Simulation summary

Within r2SCAN meta-GGA, InPbS (R-3m) (at 1 GPa) is found to have a near-Fermi-level density of states (DOS, window half-width ≈ 0.2 eV) of 0.534 states/eV per atom.
Bi3Se2S (P-3m1) was studied in DFT-LDA (remark: doubtful), where its near-Fermi-level density of states (DOS, window half-width ≈ 0.2 eV) equals 0.473 states/eV per atom.
CoNiSi4 (R-3m) (+3% uniaxial deformation along [0001]) was studied in PW91, where its near-Fermi-level density of states (DOS, window half-width ≈ 0.2 eV) equals 0.188 states/eV per atom, its total energy per atom referenced to zero strain equals 7.680 meV per atom and its uniaxial tensile stress (negative in compression) equals 5.820 GPa.
PtCoOSe (R3m) was studied in r2SCAN meta-GGA (remark: doubtful), where its near-Fermi-level density of states (DOS, window half-width ≈ 0.2 eV) equals 0.292 states/eV per atom.
Within DFT (PBE), Hg2SSe (R-3m) is found to have a near-Fermi-level density of states (DOS, window half-width ≈ 0.2 eV) of 0.486 states/eV per atom, a Fermi velocity averaged over the Fermi surface of 5.382 10⁵ m/s, a Hill-averaged shear modulus GH of 16.68 GPa, a Hill Young's modulus EH of 45.88 GPa, a second-order elastic constant C11 of 85.70 GPa and a second-order elastic constant C12 of 50.59 GPa.
Within DFT (PBEsol), Pb2NbTiO6 (I4mm) is found to have a near-Fermi-level density of states (DOS, window half-width ≈ 0.2 eV) of 0.258 states/eV per atom.
Within DFT-LDA, TaVO4 (Cmmm) is found to have a near-Fermi-level density of states (DOS, window half-width ≈ 0.2 eV) of 0.582 states/eV per atom, a spin polarization near the Fermi level of 86.36 % and a maximum local spin moment of 1.569 Bohr magnetons.
Within revPBE, Ba2N (R-3m) (at 0.5 GPa) is found to have a near-Fermi-level density of states (DOS, window half-width ≈ 0.2 eV) of 0.608 states/eV per atom and a Fermi velocity averaged over the Fermi surface of 2.814 10⁵ m/s.
Within rSCAN, GeSi3C6 (Cm) is found to have a near-Fermi-level density of states (DOS, window half-width ≈ 0.2 eV) of 0.153 states/eV per atom.
Within DFT-LDA, NbMoS2Se2 (P-6m2) (under biaxial strain of -1.5% in the (0001) plane) is found to have a near-Fermi-level density of states (DOS, window half-width ≈ 0.2 eV) of 0.476 states/eV per atom.
S (Pbam) was studied in DFT-LDA, where its near-Fermi-level density of states (DOS, window half-width ≈ 0.2 eV) equals 0.403 states/eV per atom, its Fermi velocity averaged over the Fermi surface equals 8.596 10⁵ m/s and its relative total energy (P3221 phase taken as zero) equals 179.3 meV per atom.
NbC (P63/mmc) (on the lattice of NbN) was studied in r2SCAN meta-GGA, where its near-Fermi-level density of states (DOS, window half-width ≈ 0.2 eV) equals 0.214 states/eV per atom.
Ti2VTa2C5 (R-3m) was studied in SCAN, where its near-Fermi-level density of states (DOS, window half-width ≈ 0.2 eV) equals 0.322 states/eV per atom.
Within DFT-LDA, Ta2ZrCN2 (Pm) (on the lattice of Ta2NbCN2) is found to have a near-Fermi-level density of states (DOS, window half-width ≈ 0.2 eV) of 0.434 states/eV per atom.
Within DFT (PBEsol), Ga2NSb (P-4m2) is found to have a near-Fermi-level density of states (DOS, window half-width ≈ 0.2 eV) of 0.443 states/eV per atom and a Fermi velocity averaged over the Fermi surface of 6.555 10⁵ m/s.
Within DFT (PBEsol), Si4GeSn3 (R3m) is found to have a near-Fermi-level density of states (DOS, window half-width ≈ 0.2 eV) of 0.181 states/eV per atom.
Within PBEsol+SOC, ScAuCdAl (F-43m) is found to have a near-Fermi-level density of states (DOS, window half-width ≈ 0.2 eV) of 0.343 states/eV per atom and a Fermi velocity averaged over the Fermi surface of 6.959 10⁵ m/s.
RbMoRuAs2 (I-4m2) (+2.4% uniaxial deformation along [110]) was studied in DFT (PBE), where its near-Fermi-level density of states (DOS, window half-width ≈ 0.2 eV) equals 0.635 states/eV per atom, its total energy per atom referenced to zero strain equals 2.259 meV per atom and its uniaxial tensile stress (negative in compression) equals 1.625 GPa.
Ti2W5 (Fmmm) (-1% uniaxial deformation along [100]) was studied in r2SCAN meta-GGA, where its near-Fermi-level density of states (DOS, window half-width ≈ 0.2 eV) equals 0.780 states/eV per atom.
PdAu7 (Fm-3m) was studied in r2SCAN meta-GGA, where its near-Fermi-level density of states (DOS, window half-width ≈ 0.2 eV) equals 0.272 states/eV per atom.
ZnAg2Sn (Fm-3m) was studied in DFT (PBEsol), where its near-Fermi-level density of states (DOS, window half-width ≈ 0.2 eV) equals 0.327 states/eV per atom and its Fermi velocity averaged over the Fermi surface equals 11.00 10⁵ m/s.
Within optB86b-vdW, NaTiNBr (R3m) (remark: doubtful) is found to have a near-Fermi-level density of states (DOS, window half-width ≈ 0.2 eV) of 0.326 states/eV per atom and a spin polarization near the Fermi level of 63.00 %.
Within WC, a two-dimensional structure of MoReS4 (under an in-plane biaxial strain of +3%) is found to have a near-Fermi-level density of states (DOS, window half-width ≈ 0.2 eV) of 0.572 states/eV per atom.
NiBNP (P-6m2) (under biaxial strain of +2.4% in the (0001) plane) was studied in r2SCAN meta-GGA, where its near-Fermi-level density of states (DOS, window half-width ≈ 0.2 eV) equals 0.531 states/eV per atom.